First-principles data

| Compound | Symmetry | System | Functional | Remark | Result |
|---|---|---|---|---|---|
| wurtzite GaN | P63mc | Fe on Ga's site next to Li on Ga's site, charge -1, spin 3, about Cs symmetry, nucleus: Ga with 4 N at 1.92 to 1.95 Å, 5.23 Å from the atom with the most spin | PBEsol on HSE06 geometries | a state with opposed spins is lower; not HSE06's ground state; not a gapped ground state in this method | quadrupole coupling eQVzz/h of ⁶⁹Ga 9.36 MHz; net spin on the atom (in its Voronoi cell) 0.000 electrons |
| Ge(100)-(2×1), with one SH and one H on each dimer, and every SH on the same side of the row | - | band of the Ge-S stretch of SH bonded to Ge (4 modes per cell), 1.3 nm² cell | r2SCAN+rVV10 | - | harmonic wavenumber of the band's lowest mode 359 cm-1; harmonic wavenumber of the band's highest mode 383 cm-1 |
| aqueous reaction Si(NH$_{2}$)$_{3}$-NH$_{2}$ + HF$_{2}$⁻ (Si–N scission, SiN_x cluster model) | - | associative pathway, 4 additional explicit waters, etchant concentration 1 mol/L | ωB97M-V/SMD//B3LYP-D4 | this method missed its lab check | electronic energy of the reactant complex relative to the separated reactants -57.5 kJ/mol; electronic energy of the first transition state relative to the separated reactants (Si-F forms) -43.2 kJ/mol; electronic energy of the intermediate relative to the separated reactants (adduct) -107.7 kJ/mol; electronic energy of the second transition state relative to the separated reactants (Si-N breaks) -78.1 kJ/mol; electronic energy of the product complex relative to the separated reactants -143.3 kJ/mol |
| cubic trinickel silicide (Ni$_{3}$Si) | Pm$\bar{3}$m, no. 221 | In on the Ni site, rich limits from the elemental reference phases or the onset of spontaneous vacancy formation, neglecting secondary compound phases | optB86b-vdW on r2SCAN geometries | not checked against measurements | solution energy (Ni-rich, In from bulk In) 1.86 eV; solution energy (Si-rich, In from bulk In) 1.26 eV |
| cubic carbon (C) | Fd$\bar{3}$m, no. 227 | Sn substitutional adjacent to a Mg substitutional, charge -1, spin 1/2, about C1 symmetry, nucleus: C with 3 C at 1.43 to 1.55 Å and 1 Mg at 1.82 Å, with the most spin | r2SCAN on HSE06 geometries | - | net spin on the atom (in its Voronoi cell) 0.382 electrons |
| TiN(100) surface with one Ti atom 4.2 Å below it replaced by Pd | - | - | rev-vdW-DF2 | - | height of Pd above the clean surface's top atoms -4.47 Å; displacement of Pd from the lattice site 0.23 Å; distance from Pd to the nearest N 2.08 Å; distance from Pd to the nearest Ti 2.83 Å; Bader charge of Pd 0.37 e; largest displacement of a host atom 0.25 Å |
| α-cristobalite SiO$_{2}$(101) with a single-silanol density of 4.9 nm⁻² | - | band of the Hf-O stretch of OH bonded to Hf (the highest in wavenumber of 3 such; one mode per cell) at the reacting site after the step O-Hf(C5H5)(OH)2* + H2O → O-Hf(OH)3* + CpH (earlier: HfCp(NMe2)3 binds at O-H and loses NMe2 as HNMe2, then H2O replaces the grafted group's NMe2 with OH, releasing HNMe2 (twice)), lateral cell size 1.6 nm² | GGA-PBEsol | not checked against measurements; the product may have lower forms; less sure, as it couples to atoms that were held; rough, from few k-points | infrared intensity (per cell, summed over both in-plane directions) 100 km/mol |
| CuAu-I ordered In$_{0.5}$Ga$_{0.5}$As | P$\bar{4}$m2, no. 115 | Cr on the Ga site, M$_{tot}$ = 3 μ_B at q = 0, M$_{tot}$ = 4 μ_B at q = -1 | HISS | from an extrapolated curve; such values missed their lab check | relaxation energy (charge 0, from the geometry of charge -1) 0.15 eV; Huang Rhys factor (charge 0, from the geometry of charge -1) 11 |
| InGaZnO4 (R3m) with La on 11.1% of the Ga sites (1.4×10²¹ cm⁻³) | - | crystal with Ga and Zn in separate layers, periodic array of neutral dopants, at the undoped r2SCAN lattice, no spin-orbit coupling | HSE06 on r2SCAN geometries | this method missed its lab check | theoretical change in the band gap on doping (between the host-like band edges) 0.110 eV |
| β-gallia | C2/m, no. 12 | Ge on the Ga site adjacent to C on the O site, most favourable atomic arrangement for each defect charge | HSE | not checked against measurements | transition level above valence band (+1/0) 3.08 eV; pressure coefficient of the transition level's height above the valence band (+1/0) -3 meV/GPa; pressure coefficient of the transition level's depth below the conduction band (+1/0) 49 meV/GPa |
| tetragonal P4mm PbZr$_{0.5}$Ti$_{0.5}$O$_{3}$(001) ferroelectric capacitor with Ag(001) electrodes under short-circuit boundary conditions | - | 16 cation planes thick, ending in (Zr,Ti)O2 below and PbO above, ordered alloy, fcc Ag strained to fit the film, single domain, polarized toward the top interface, planes counted from the interface that the polarization points away from | r2SCAN+rVV10 | not checked against measurements | out-of-plane polar cation-anion offset in cation plane 13 0.34 Å; out-of-plane polar cation-anion offset in cation plane 14 0.45 Å; out-of-plane polar cation-anion offset in cation plane 15 0.34 Å; out-of-plane polar cation-anion offset in cation plane 16 0.43 Å |
| the reaction CNC(CH3)NC* + O* → CNC(CH2)NC* + OH* on Ni(111) | - | - | rev-vdW-DF2 | this method missed its lab check | activation barrier from the separately adsorbed reactants 1.38 eV |
| Pt at the bcc Mo Σ17 (530)[001] symmetric tilt grain boundary | - | one solute per 0.87 nm² of boundary area | GGA-PBEsol | the same calculation in r2SCAN missed its lab check | segregation energy from a substitutional site in bulk Mo (negative if bound) (most stable site) -1.28 eV |
| a-InZnO (In:Zn = 2:1) | - | O atom (bonded to 4 In; 3.82 Å from the defect) at an O vacancy (charge +2; the missing O was bonded to 3 In; nearest metals In at 2.3 Å, In at 2.3 Å, In at 2.4 Å, Zn at 3.1 Å and In at 3.6 Å) | HSE06 on r2SCAN geometries | such values missed their lab check; a learned potential made the glass | quadrupole coupling C_Q of ¹⁷O -0.51 MHz |
| germanium dangling bond backed by three germanium atoms near the interface between nitrided GeO$_{2}$ and (001) germanium | - | 0.9 Å into the Ge from interface 2, total charge 0, reaction: Ge• + H2 → Ge-H + H | HISS | one path at one site in one model; not checked against measurements | reaction energy from separated reactants to separated products 1.53 eV |
| a-InGaO (In:Ga = 1:2) | - | Ga atom (bonded to 4 O; 3.16 Å from the defect) at interstitial H (charge -1; as H on metal; nearest metals In at 1.9 Å, In at 2.0 Å, Ga at 3.2 Å, Ga at 3.2 Å and In at 3.5 Å) | HSE06 on r2SCAN geometries | such values missed their lab check; a learned potential made the glass; usually not the lowest form at this charge; includes a lasting rearrangement of the glass; the sign means little, as η is near 1 | quadrupole coupling C_Q of ⁷¹Ga -14.2 MHz |